Simulation summary

According to LDA, Cs2CaI3Cl (Immm, No. 71) (remark: doubtful: it includes the strain energy of another functional's geometry) has an energy of mixing from Cs2CaI4 and Cs2CaCl4 in the I4/mmm structure of -18.36 meV/atom.
At the HSE06 level, Cs2CaICl3 (Immm, No. 71) (remark: doubtful: it includes the strain energy of another functional's geometry) shows an energy of mixing from Cs2CaI4 and Cs2CaCl4 in the I4/mmm structure of 54.48 meV/atom.